Simulation summary

A Ga atom (bonded to 4 O; 2.38 Å from the defect) at an O vacancy (charge +2; the missing O was bonded to 3 Ga; nearest metals Ga at 1.8 Å, Ga at 2.0 Å, Ga at 2.4 Å, Ga at 3.2 Å and Ga at 3.2 Å) in amorphous GaZnO_x (Ga/Zn = 5/1) was studied in HSE06 on r²SCAN geometries (remark: such values missed their lab check; a learned potential made the glass; the sign means little, as η is near 1), where its ⁷¹Ga NMR quadrupolar coupling parameter C_Q equals -15.4 MHz.
The etch step *ZrCl + HCl(g) → *ZrCl-Cl + H (on 1 O), where Cl is shared with Zr (HCl splitting its H-Cl bond; once the site has reacted with 1 HCl) on clean (001) face of ZrO₂ in the monoclinic phase (simulation box with 1.07 nm² in-plane area) was studied in HSE06-D3(BJ)//r²SCAN+rVV10 (remark: the surface is metastable, as it has a lower form), where its calculated thin-slab energy gap before the reaction step, taking surface states into account equals 4.99 eV, its vacuum-aligned HOMO level of the starting slab equals -8.06 eV, its LUMO level of the slab before the etch step (E_vac = 0) equals -3.07 eV and its calculated electronic gap of the thin slab model with surface-bound products, counting surface states equals 4.74 eV.
CH₃CCH₃* → CH₃CCH₂* + H*, Al/Cu-terminated θ-CuAl₂(101) was studied in RPBE//rev-vdW-DF2 (remark: not checked against measurements), where its reaction energy with each species adsorbed separately equals -0.06 eV.
Within harmonic transition-state theory on r²SCAN+rVV10//rev-vdW-DF2, the reaction Rh(C2H4)2(acac)* → Rh(C2H4)2* + acac* on Rh(211) precovered with 11.2 B per nm² (1.78 nm² cell, acac: acetylacetonate) (remark: the same calculation in rev-vdW-DF2 missed its lab check on clean surfaces' barriers; the slab's lower magnetic state isn't used; may be too fast, as any rise to the separated fragments isn't counted) is found to have a log₁₀ of the forward rate constant kf (s⁻¹) at 200 °C of 8.3, a log₁₀ of the forward rate constant kf (s⁻¹) at 300 °C of 9.2 and a log₁₀ of the forward rate constant kf (s⁻¹) at 400 °C of 9.8.